Computed values

formula & symmetry & system & theory & remark & result \\
\hline
fluorinated α-Al2O3(0001), with 15.3 F per nm² & - & ligand transfer F* + SiCl(CH3)3 → Cl* + SiF(CH3)3, which hands Cl to a top Al atom (originally bonded to 3 O and 3 F), 1.37 nm² cell & r2SCAN+rVV10 & not checked against measurements; a surface atom is also pulled from its site; the product has a lower form & overall reaction energy, separated reactants to separated products 2.47 eV; desorption energy of the gaseous reaction product 0.97 eV \\
gas-phase dissociative electron attachment e⁻ + Mg(EtCp)F → Mg(EtCp)⁻ + F & - & - & r2SCAN-D4//ωB97X-D3(BJ) & not checked against measurements & thermochemical onset at 0 K 5.12 eV \\
SiO$_{2}$(101) (α-cristobalite, 4.9 single silanols/nm²) & - & band of the O-H stretch of weakly hydrogen-bonded OH bonded to Si (the lower in wavenumber of 2 such; one mode per cell) at the reacting site before the step Ga-O-H* + HfCl4 → Ga-O-HfCl3* + HCl (earlier: GaMe3 binds at O-H and loses Me as CH4, then H2O replaces the grafted group's Me with OH, releasing CH4 (twice)), 1.6 nm² cell & r2SCAN+rVV10 & such values missed their lab check in r2SCAN+rVV10; rough for a hydrogen-bonded group & anharmonic vibrational frequency in the Morse approximation 3530 cm-1 \\
LuAlSi & Cmcm & - & r2SCAN + Boltzmann transport & this method missed its lab check & ρ$_{a}$(673 K), phonon-limited 25.7 μΩ-cm; phonon-limited electrical resistivity along b at 673 K 63.3 μΩ-cm; electrical resistivity due to phonon scattering at 673 K, current along c 32.9 μΩ-cm; direction-averaged phonon-limited resistivity at 673 K 35.3 μΩ-cm \\
zero-bias MIM junction of FE ZrO$_{2}$(111) (Pca2_1) with Ru(0001) on both sides & - & 6 cation planes thick, hcp Ru strained to fit the film, abrupt single-domain model, polarization counted from cubic fluorite, with 1/2 O removed and 1/2 F added for each outermost cation at its top interface, polarized toward the top interface & LDA on r2SCAN+rVV10 geometries & the same calculation in HSE06 missed its lab check & electron Schottky barrier height with polarization pointing away from the interface 1.30 eV; electron Schottky barrier height with polarization pointing toward the interface 1.42 eV; E$_{F}$ − E$_{V}$ at the interface that the polarisation points away from 2.45 eV; depth of the valence-band maximum below the electrode Fermi level (P toward the interface) 2.33 eV \\
Si2N2O & Cmc21 & N on O's site next to O on N's site, charge -1, spin 1/2, about C1 symmetry, nucleus: N with 2 Si at 1.61 to 1.62 Å, part of the defect, 4.41 Å from the atom with the most spin & r2SCAN on HSE06 geometries & this charge is never the stable one & C$_{Q}$(¹⁴N) 0.84 MHz; spin density integrated over the atom's Voronoi cell 0.002 electrons \\
one chlorine atom introduced into the amorphous W$_{64}$B$_{20}$N$_{16}$ structure & - & mean over cells, most stable site half filled in equilibrium with ideal Cl2 gas & r2SCAN & not checked against measurements; a most stable site has a host atom moved to another place, and a lower one may have been missed; a learned potential made the glass & lg(p$_{gas}$/bar) at 25 °C 38.6; lg(p$_{gas}$/bar) at 100 °C 32.8; lg(p$_{gas}$/bar) at 400 °C 22.3 \\
reaction Si(CH3)(OC(CH3)(CHC(CH3)(O)))* → acac* + SiCH3* on Pt(111) & - & acac: acetylacetonate & RPBE//rev-vdW-DF2 & not checked against measurements & reaction energy for separately adsorbed reactants and products 0.46 eV \\
gaseous Pt(OH)(dmap) & - & name: (1-dimethylamino-2-propoxo)(hydroxo)platinum & r2SCAN-D4//ωB97X-D3(BJ) & - & singlet–triplet electronic energy gap (E$_{T}$ − E$_{S}$) 0.29 eV \\
sodium-doped tetragonal Hf$_{0.5}$Zr$_{0.5}$O$_{2}$ (space group P42/nmc) with Na on 6.25% of its cation sites and compensating vacancies on 4.69% of its O sites & - & stress-free, one quasi-random Hf15Zr15Na2O61 cell & r2SCAN+rVV10 & not checked against measurements; the tetragonal cell is distorted, and is tetragonal only on average & smallest pseudocubic lattice constant 5.093 angstrom; intermediate-length cell edge in the pseudocubic setting 5.096 angstrom; max(a$_{pc}$, b$_{pc}$, c$_{pc}$) 5.121 angstrom \\
amorphous Si:H at 10 at.% H concentration (cell composition H$_{12}$Si$_{108}$) & - & reaction Si-H + HCl → Si-Cl + H2 of one molecule with one Si-H bond, at one 1.5 Å bond picked as typical, with the attacked Si bonded to H at 1.50, Si at 2.38, Si at 2.39 and Si at 2.41 Å, and the leaving H to 1 Si & PBE0-D3(BJ) on r2SCAN+rVV10 geometries & not checked against measurements; a learned potential made the glass; some cells of the glass have a lower form & encounter complex energy relative to the infinitely separated molecule and glass 0.61 eV \\
clean NiSi(010) surface (indexed in Pnma with b as the shortest axis) & - & surface Si atom (bonded to 4 Ni and Si, and to W of the adsorbate; level with the adsorbate-free surface's top heavy atom) beside reacted WCl5 (split into Cl4W (on Ni and Si) and Cl (on Si)), coverage 0.89 per nm² & r2SCAN on r2SCAN+rVV10 geometries & the thin slab distorts; the surface is metastable, as it has a lower form; other products may be lower & ground-state Bader charge of Si 0.26 e; Q$_{Bader}$ of Si (final state, incl. core-hole charge) -0.59 e \\
MoI$_{2}$* → MoI* + I* on the Mo/Si-terminated (110) surface of tetragonal MoSi$_{2}$ & - & - & r2SCAN+rVV10//rev-vdW-DF2 & the same calculation in rev-vdW-DF2 missed its lab check; the saddle has no imaginary mode on a rigid slab & activation energy from the adsorbed reactant 0.94 eV \\
elementary step AlH(CH$_{3}$)$_{2}$* → Al(CH$_{3}$)$_{2}$* + H* on the Al termination of Al$_{3}$Ta(110) at 17.9 nm⁻² Ta precoverage & - & 1.4 nm² cell & harmonic transition-state theory on rev-vdW-DF2 & this method missed its lab check on clean surfaces' barriers; it may split as it lands & base-10 logarithm of the forward reaction rate constant in s⁻¹ at 200 °C 11.3; base-10 logarithm of the forward reaction rate constant in s⁻¹ at 300 °C 11.7; base-10 logarithm of the forward reaction rate constant in s⁻¹ at 400 °C 12.0 \\
aqueous cleavage of the Ti-O bond of TiF$_{3}$-OSi(OH)$_{3}$ (a cluster model of a silicate of Ti) by water & - & 3 further explicit waters, in pure water, hydrolysis & ωB97M-V/SMD//B3LYP-D4 & this method missed its lab check; includes the metal's uptake of water; the metal may hold too few waters; forms with a further bridge, which can be much lower, were left out & ΔG of the reactant complex vs. separated reactants (25 °C) -47.6 kJ/mol; relative free energy of the product complex (PC) at 25 °C, with the sum of the isolated reactants set to zero -28.0 kJ/mol \\
CH$_{3}$CH$_{2}$OH* dissociation to CH$_{3}$CH$_{2}$O* + H* on CO/Ru(0001) with 9.8 CO species/nm² & - & 1.02 nm² cell & harmonic transition-state theory on optB88-vdW//rev-vdW-DF2 & the same calculation in rev-vdW-DF2 missed its lab check on clean surfaces' barriers; the barrier may be too high, as the path starts above the reactants' lowest state & base-10 logarithm of the forward reaction rate constant in s⁻¹ at 200 °C 3.3; base-10 logarithm of the forward reaction rate constant in s⁻¹ at 300 °C 5.1; base-10 logarithm of the forward reaction rate constant in s⁻¹ at 400 °C 6.3; 300 °C reverse rate constant per site at unit coverages, log10(k/s⁻¹) 1.4 \\
gas-phase protolysis PtH2(MeCp)(CH3) + H2 → PtH3(MeCp) + CH4 & - & - & CCSD(T)//ωB97X-D3(BJ) & the same calculation in ωB97M-V missed its lab check on activation energies; part of the path wasn't followed, so the barrier may be higher; its basis overbinds saddles with such heavy atoms, so the barrier is probably too low & 298 K activation enthalpy for the singlet channel measured from the separated-reactant asymptote 189.0 kJ/mol \\
bare Al(111) slab & - & C atom (in CH3; bonded to 3 H, and to Al of the surface) of the adsorbed product of the step GaMe3 → GaMe2* + Me*, coverage 0.91 per nm² & r2SCAN ΔSCF on r2SCAN+rVV10 geometries & not checked against measurements; the product may have lower forms & ΔBE(C 1s) vs. C bonded to 3 H and Ga in GaMe3(g) (adsorbate-free surface work function added) -2.43 eV; initial-state part of the C 1s shift (relative to C bonded to 3 H and Ga in gaseous GaMe3, after adding the adsorbate-free surface's work function) 0.01 eV; final-state (screening) part of the C 1s shift (relative to C bonded to 3 H and Ga in gaseous GaMe3, after adding the adsorbate-free surface's work function) -2.44 eV \\
Cl-substituted In$_{2}$O$_{3}$ (Ia-3, 1.04% of O atoms replaced, dopant density 4.8×10²⁰ cm⁻³) & - & periodic array of neutral dopants, at the undoped r2SCAN lattice, no spin-orbit coupling & TASK on r2SCAN geometries & not checked against measurements & ε$_{F}$ − ε$_{c}$ for rigid undoped-host bands at matched electron concentration 0.758 eV; density of states at the Fermi energy for a rigid-band model of the pristine host with equal electron density 1.1e+21 per eV per cm³ \\
H$_{2}$PO$_{4}$⁻-mediated Si–N bond breaking in the Si(NHSiH$_{3}$)$_{2}$(NH$_{2}$)-NH$_{2}$ cluster model of silicon nitride in water & - & 3 further explicit waters, etchant at 1 mol/L, associative path & ωB97M-V/C-PCM//B3LYP-D4 & this method missed its lab check & Gibbs free energy of TS3 (Si-N bond cleavage) relative to the separated reactants at 25 °C 11.3 kJ/mol; relative free energy of the product complex (PC) at 25 °C, with the sum of the isolated reactants set to zero -34.1 kJ/mol \\
antimonselite (Sb$_{2}$Se$_{3}$) & - & Cr in an interstitial position & HSE06 & a lower state may be missing; this method missed its lab check on levels & no-phonon line energy for electron trapping by the defect in charge state +3 0.81 eV; E$_{rel}$ (e⁻ capture at q = +3) 0.39 eV; avg. phonon energy (e⁻ capture at q = +3) 14 meV; lower-bound estimate of the Huang–Rhys parameter S for electron trapping in charge state +3 27.0; classical electron capture barrier ΔE$_{b}$ (initial charge +3) 0.11 eV; free-to-bound emission peak (radiative electron capture, initial q = +3) 0.42 eV \\
gas-phase dissociative ionization e⁻ + RhCp(CO)(thf) → RhCp(thf)⁺ + CO + 2 e⁻ & - & thf: tetrahydrofuran & PBE0-D3(BJ)//ωB97X-D3(BJ) & not checked against measurements & thermochemical onset at 0 K 7.74 eV \\
reaction Co(acac)3* → Co(CH3C(O)CHC(CH2)O)(acac)2* + H* on Si-terminated CoSi2(111) precovered with 4.0 I per nm² & - & 1.49 nm² cell, acac: acetylacetonate & RPBE//rev-vdW-DF2 & it binds differently on the clean surface & ΔE$_{TS}$ relative to the clean surface (gas-phase reference for both) -0.02 eV \\
O vacancy with 2 N in place of 2 O beside it near the interface of HfO2 on Si(001) & - & 0.3 Å into the amorphous HfO2 from interface 1, the upper (001) face of Si against HfO2 & r2SCAN & one site in one model; shallow levels aren't counted; the defect moves or rebonds away from this site; includes a wider rearrangement of the stack & q for all E$_{F}$ within the Si band gap 0.00 e \\
(0001)-oriented wurtzite Al$_{0.67}$Sc$_{0.33}$N between shorted (111)-oriented platinum electrodes & - & 8 cation planes thick, ordered alloy with zigzag chains of the rarer cation, fcc Pt strained to fit the film, abrupt single-domain model, with Hf in place of all the outermost cations at its top interface, polarized away from the top interface & LDA on r2SCAN+rVV10 geometries & the same calculation in HSE06 missed its lab check & electron Schottky barrier height with polarization pointing away from the interface 2.08 eV; electron Schottky barrier height with polarization pointing toward the interface 1.55 eV; E$_{F}$ − E$_{V}$ at the interface that the polarisation points away from 0.38 eV; depth of the valence-band maximum below the electrode Fermi level (P toward the interface) 0.91 eV \\
PH$_{3}$(ads) on a-Ta$_{2}$O$_{5}$, OH site density 4.7 /nm² & - & coverage 0.79 per nm², intact & rev-vdW-DF2//r2SCAN+rVV10 & not checked against measurements; one small patch, and a learned potential made the glass; the surface is metastable, as it has a lower form & binding energy to the surface (negative if bound) -0.51 eV \\
gas-phase protolysis WH2Cp2 + HBr → WH2CpBr + CpH & - & - & r2SCAN-D4 on a saddle from the learned potential OrbMol-v2 & not checked against measurements; DFT didn't confirm this saddle & singlet transition-state energy without ZPE relative to the free reactants 110.3 kJ/mol \\
MgZn$_{3}$Se$_{4}$ & P$\bar{4}$3m & substitutional Ni impurity at the Zn site, an ordered alloy & HSE06 & this method missed its lab check & highest stable charge state 0.00 e; minimum stable charge q$_{min}$ -1 e \\
rutile SnO$_{2}$ & P4$_{2}$/mnm & substitutional Ga impurity at the Sn site next to a substitutional Sb impurity at the Sn site, charge +1, spin 1/2, about Cs symmetry, nucleus: Sb with 6 O at 1.97 to 2.01 Å, part of the defect, 4.88 Å from the atom with the most spin & r2SCAN on HSE06 geometries & - & electric quadrupole coupling eQV_zz/h of the antimony-121 nucleus 64.0 MHz; spin density integrated over the atom's Voronoi cell 0.000 electrons \\
Si2N2O on Si(001) & - & Si dangling bond (backed by three Si, a centre of the Pb family) with P in place of the Si near the interface, 0.9 Å into the Si from interface 1 & HSE06 & one site in one model & total spin moment in charge state 0 0.00 Bohr magnetons; length of the shortest bond formed by the P atom, with Si, charge state 0 2.289 angstrom; partial charge of the phosphorus atom from intrinsic atomic orbitals, charge state 0 -0.28 e \\
Ta(CH$_{3}$)$_{3}$Cl$_{2}$* ⟶ Ta(CH$_{3}$)$_{3}$Cl* + Cl* on a 7.9 nm⁻² Cl-precovered, Si-terminated TaSi$_{2}$(10$\bar{1}$2) surface & - & 1.53 nm² cell & harmonic transition-state theory on optB88-vdW//rev-vdW-DF2 & the same calculation in rev-vdW-DF2 missed its lab check on clean surfaces' barriers; the layer has a lower arrangement that the search missed; the surface itself rearranges; counts from the reactant's rearranged layer; the top may be too high, as its layer is in a higher form than the reactant's; may include a further rebuilding of the surface; no saddle was found on the path; may be too fast, as any rise to the separated fragments isn't counted & log10 of the reactive sticking coefficient at 300 °C, neglecting site blocking by the layer -8.2 \\
C-type Y$_{2}$O$_{3}$ & - & substitutional N impurity at the O site, net spin 1 μB at charge +2 and 0 μB at charge +1 & r2SCAN & one charge is never the lowest (negative U); the spin is unsure; such barriers missed their lab check, and real ones can be far lower & classical e⁻ capture barrier (CCD curve crossing, q$_{initial}$ = +2) 1.34 eV; electron capture barrier from Marcus theory (initial charge state +2) 1.02 eV \\